Calculated properties

r2SCAN+rVV10 run on α-cristobalite SiO2(101) slab bearing 4.9 single silanols (≡Si-OH) per square nanometer of surface, gain peak (mostly the antisymmetric C-H stretch of CH3 bonded to N) in the infrared difference spectrum (after less before, reacting groups only, field normal to the surface, 20 cm-1 line width) of the step Zn-O-H* + Hf(NMe2)4 → Zn-O-Hf(NMe2)3* + HNMe2 (earlier: ZnMe2 binds at O-H and loses Me as CH4, then H2O replaces the grafted group's Me with OH, releasing CH4), slab model with a cell area of 1.6 nm² (remark: such values missed their lab check in r2SCAN+rVV10; the product may have lower forms) finished: harmonic frequency = 3014 cm^-1
r2SCAN+rVV10 run on Ru(0001) + 1/4 ML O (hcp hollows, 2×2), band of the skeletal bend at C bonded to three C, Pt and Ru (mixed with the rock of CH2 bonded to C and Ru; skeletal bend at CH bonded to two C and Pt; the 4th highest in wavenumber of 4 such; one mode per cell) at the reacting site after the step Pt(MeCp)Me3 → C9H15Pt* + H* (Pt(MeCp)Me3 dissociates at a C-H bond of the ring's methyl), slab model with a cell area of 1.0 nm² (remark: such values missed their lab check in r2SCAN+rVV10; the product may have lower forms) finished: harmonic frequency = 358 cm^-1, harmonic frequency ω of the deuterated analog (D for H) = 313 cm^-1
rev-vdW-DF2 run on otherwise hydrogen-terminated Si(110) surface, band of the Si-H stretch of SiH bonded to three Si (2 modes per cell) beside the reacting site before the step PH3(g) → PH2* + H* (at two bonded surface atoms (bare Ge and bare Ge)), slab model with a cell area of 1.3 nm² finished: intensity-weighted harmonic frequency ΣI_iω_i/ΣI_i = 2064 cm^-1
DFT-r2SCAN run on wurtzite gallium(III) nitride (space group P63mc), fluorine–fluorine defect pair (F_i–F_i), charge -1, Cs symmetry, further mode above the host's phonon bands: the 2nd highest of 3, largest on an N with 4 Ga as neighbours finished: harmonic vibrational frequency = 767 cm^-1
DFT-PBEsol run on bare Ir(111), band of the symmetric Si-C stretch of CH3 bonded to Si (one mode per cell) at the reacting site before the step SiMe3* → SiMe2* + Me* (earlier: SiMe3(NMe2) dissociates at its bond to NMe2), 1.0 nm² cell (remark: such values missed their lab check in r2SCAN+rVV10) finished: harmonic frequency = 606 cm^-1
PBEsol at r2SCAN's lattice run on polar orthorhombic hafnium dioxide (space group Pca21), fluorine–hydrogen defect pair (F_O–H_i), charge -2, at a 3-fold site of O, C1 symmetry, local vibrational mode: the highest of 3 finished: harmonic vibrational frequency (96-site supercell, single k-point) = 1698 cm^-1
r2SCAN+rVV10 run on amorphous InGaZnO4 with 6.9 OH per nm², band of the O-H stretch of hydrogen-bonded OH bonded to Ga and In (one mode per cell) at the reacting site after the step O-MoO2Cl* + H2O → O-MoO2(OH)* + HCl (earlier: MoO2Cl2 binds at O-H and loses Cl as HCl), 1.2 nm² cell (remark: such values missed their lab check in r2SCAN+rVV10; one small patch, and a learned potential made the glass; the product may have lower forms) finished: harmonic frequency = 3602 cm^-1, harmonic frequency ω of the deuterated analog (D for H) = 2624 cm^-1
DFT-PBEsol run on β-Si3N4(0001) with 6.0 NH2/nm² and 6.0 NH/nm², band of the bend of CH bonded to two C (the 7th highest in wavenumber of 9 such; one mode per cell) at the reacting site after the step N-H* + SiPh(OMe)3 → N-SiPh(OMe)2* + MeOH, slab model with a cell area of 1.5 nm² (remark: such values missed their lab check in r2SCAN+rVV10; the product may have lower forms) finished: harmonic frequency = 841 cm^-1
DFT-PBEsol run on bare Mo(110), band of the rock of CH3 bonded to Pt (the lower in wavenumber of 2 such; one mode per cell) at the reacting site after the step Pt(MeCp)Me3 → Pt(MeCp)Me2* + Me*, 1.1 nm² cell (remark: such values missed their lab check in r2SCAN+rVV10; other bonds also changed, which the equation doesn't show; the product may have lower forms) finished: harmonic frequency = 673 cm^-1
DFT-PBEsol run on AlN(10-10) fully covered with Al–NH2 and N–H groups (one adsorbate per top-layer Al or N), band of the symmetric Hf-N stretch of NH2 bonded to Hf (one mode per cell) at the reacting site after the step N-H* + N-Hf(NH2)3* → (N)2Hf(NH2)2* + NH3 (earlier: HfCl4 binds at N-H and loses Cl as HCl, then NH3 replaces the grafted group's Cl with NH2, releasing HCl (three times)), slab model with a cell area of 0.9 nm² (remark: the product may have lower forms; less sure, as it couples to atoms that were held) finished: harmonic frequency = 565 cm^-1